compound & space group & case & theory & remark & result \\
\hline
PtNi6Ge & P-6m2 & neutral Ni monovacancy (VNi) (site 2 of 2), 24-atom cell & HISS & - & density of states N(E) averaged over approximately E_F ± 0.4 eV 0.252 states/eV per atom; near-E_F spin polarization -11.82 %; net magnetic moment of the simulation cell (spin only) 14.96 μ_B; largest local magnetic moment (spin contribution) 1.009 μ_B \\
Hf6MnAs2 & P-62m & - & DFT (LDA) & - & density of states N(E) averaged over approximately E_F ± 0.4 eV 0.832 states/eV per atom; near-E_F spin polarization -0.35 %; largest local magnetic moment (spin contribution) 0.376 μ_B \\
MnNi5Ga2 & Fmmm & - & MGGAC & - & density of states N(E) averaged over approximately E_F ± 0.4 eV 0.592 states/eV per atom; near-E_F spin polarization -35.85 %; largest local magnetic moment (spin contribution) 3.798 μ_B \\
Mg3La3Ir2Au & P31m & neutral Mg antisite on the Ir site (MgIr), 27-atom cell & DFT (r2SCAN) & - & density of states N(E) averaged over approximately E_F ± 0.4 eV 0.662 states/eV per atom \\
La2Au3Cu & Pmm2 & Pt substituting for Au (next to 3 Au), 1 in 12 & WC & - & density of states N(E) averaged over approximately E_F ± 0.4 eV 0.689 states/eV per atom \\
Hf4O & Pm-3m & - & DFT (PBEsol) & - & density of states N(E) averaged over approximately E_F ± 0.4 eV 0.736 states/eV per atom \\
Ti2WAgAl8 & P4mm & Ge-on-Al substitution (GeAl) (next to 8 Al and 4 W), 1 in 16 & DFT (r2SCAN) & doubtful: the cells may be in different spin or electronic states, so their differences needn't come from the stated change & density of states N(E) averaged over approximately E_F ± 0.4 eV 0.519 states/eV per atom \\
MgPt5Ga & P4/mmm & neutral Mg monovacancy (VMg), 28-atom cell & HISS & - & density of states N(E) averaged over approximately E_F ± 0.4 eV 0.512 states/eV per atom \\
IrRu3Cu2 & P-3m1 & - & DFT (r2SCAN) & - & density of states N(E) averaged over approximately E_F ± 0.4 eV 0.887 states/eV per atom \\
RhCoAl2 & Fm-3m & - & AM05 & - & density of states N(E) averaged over approximately E_F ± 0.4 eV 0.408 states/eV per atom \\
HfTiNi4 & F-43m & Cu substituting for Ni, 1 in 16 & optB88-vdW & - & density of states N(E) averaged over approximately E_F ± 0.4 eV 1.112 states/eV per atom \\
VAu6Cu & Pmmm & neutral V-on-Cu antisite, 32-atom cell & AM05 & - & density of states N(E) averaged over approximately E_F ± 0.4 eV 0.830 states/eV per atom; near-E_F spin polarization 10.90 %; net magnetic moment of the simulation cell (spin only) 3.353 μ_B; largest local magnetic moment (spin contribution) 2.541 μ_B \\
Hf3Fe2In3 & P31m & Cd-on-In substitution (CdIn), 1 in 9 & BLYP & - & density of states N(E) averaged over approximately E_F ± 0.4 eV 0.791 states/eV per atom \\
Sr2Ir5Ge4 & Fmmm & neutral Ir monovacancy (VIr) (site 1 of 3), 33-atom cell & hybrid DFT (HSE06) & - & density of states N(E) averaged over approximately E_F ± 0.4 eV 0.296 states/eV per atom \\
HfTi4Mo3Si8 & Pmm2 & As-on-Si substitution (AsSi) (site 2 of 4), 1 in 16 & WC & - & density of states N(E) averaged over approximately E_F ± 0.4 eV 0.603 states/eV per atom \\
Hf3VAl2C2 & P3m1 & neutral vanadium monovacancy (v(V)), 32-atom cell & HSE12s & - & density of states N(E) averaged over approximately E_F ± 0.4 eV 0.279 states/eV per atom \\